Calculated properties

Calculations on Ge₄Si₃ in C2/m, no. 12 (pressurized to 2 GPa) with Tersoff (force field) yield a volume per atom of 21.0 A^3/atom.